When HfTi$_2$Al$_4$ in I4/mmm is calculated with GGA-PBEsol, the density of states within about 0.2 eV of the Fermi level is 0.729 states/eV per atom, the shear modulus (Hill average) is 75.23 GPa, the Young's modulus (Hill average) is 186.3 GPa, the elastic constant C11 is 199.3 GPa, the elastic constant C12 is 112.5 GPa and the elastic constant C13 is 62.29 GPa.
We ran HSE06 hybrid DFT on a thin (100)-oriented layer of nickel disulphide (NiS$_2$) (approx. thickness 9 Å, O instead of the outermost S) and found that its density of states within about 0.2 eV of the Fermi level is 0.468 states/eV per atom.
When the (101) surface of RhPtCu4 in P4/mmm (10.5 Å film) is calculated with AM05, the density of states within about 0.2 eV of the Fermi level is 0.783 states/eV per atom.
We ran r²SCAN+rVV10 on the Mg$_4$ZnGa(110) surface in P4/mmm (11.5 Å thick) (remark: doubtful) and found that its density of states within about 0.2 eV of the Fermi level is 0.409 states/eV per atom.
We ran HSE06 hybrid DFT on AgZn$_4$ in I4/mmm and found that its density of states within about 0.2 eV of the Fermi level is 0.231 states/eV per atom.
When a (100) film of HfTi2Al2 (about 7 Å thick (on the ordered crystal's own axes), with In for the outermost Al) is calculated with GGA-PBEsol, the density of states within about 0.2 eV of the Fermi level is 1.168 states/eV per atom.
When Nb$_3$VGa$_2$C$_2$ in P3m1 is calculated with HSE06 hybrid DFT, the density of states within about 0.2 eV of the Fermi level is 0.385 states/eV per atom.
We ran DFT-LDA on the B1 holmium monoantimonide(110) surface (4.3 Å thick) and found that its density of states within about 0.2 eV of the Fermi level is 9.089 states/eV per atom, its spin polarisation near the Fermi level is -93.49 % and its largest spin moment on one atom is 3.581 μB.
When the TaW$_4$Mo$_5$(101) surface in P4/mmm (9.3 Å thick) is calculated with HSE06 hybrid DFT (remark: doubtful), the density of states within about 0.2 eV of the Fermi level is 0.598 states/eV per atom.
We ran HSE06 hybrid DFT on the Ru$_2$GeSi(110) surface in Fm$\bar{3}$m (4.2 Å thick) (remark: doubtful) and found that its density of states within about 0.2 eV of the Fermi level is 0.454 states/eV per atom.
When a thin (11$\bar{2}$0)-oriented layer of ScPdSi (thickness ≈ 11 Å, indices referred to the ordered cell) is calculated with HSEsol, the density of states within about 0.2 eV of the Fermi level is 0.320 states/eV per atom.
When a (311) film of NiSi2 (about 15 Å thick) is calculated with r2SCAN meta-GGA, the density of states within about 0.2 eV of the Fermi level is 0.191 states/eV per atom.